Simulation summary

- atomic Cl on the W(100) surface, 1.2 Cl atoms/nm², most stable site: rev-vdW-DF2 Cl z-coordinate relative to the top atoms of the clean slab (positive towards vacuum) 2.12 Å, Cl–W nearest-neighbour distance 2.49 Å, AIM atomic charge q_Cl -0.60 e
- Cl adsorbed on Cu(100), 1.7 Cl atoms per nm², energetically preferred site: rev-vdW-DF2 Cl z-coordinate relative to the top atoms of the clean slab (positive towards vacuum) 1.69 Å, Cl–Cu nearest-neighbour distance 2.47 Å, AIM atomic charge q_Cl -0.52 e